DFT results

We ran r2SCAN on the 12 O atoms (those within 4 Å of the defect) at an O vacancy (charge +2; the missing O was bonded to 3 In and 1 Ga; nearest metals In at 2.4 Å, In at 2.6 Å, Ga at 2.7 Å, In at 3.0 Å and Zn at 3.6 Å) in low-density amorphous InGaZnO4 (4.75 g/cm³) (remark: not checked against measurements; a learned potential made the glass; the structure isn't a minimum in HSE06; includes a lasting rearrangement of the glass; without the cell's charged background, about 0.2 eV higher per unit of positive charge) and found that its average initial-state O 1s BE shift vs. the same atoms in the defect-free cell is 0.23 eV.